With PBE0, we obtain for BaSr7Ac8Ga8Ti8O48 (F-43m) a signed distance to the hull of all other phases (positive above) of 8 meV per atom.
Calculations on Zr2TiO3 (P-62m) with r2SCAN+U yield a signed distance to the hull of all other phases (positive above) of 72 meV per atom.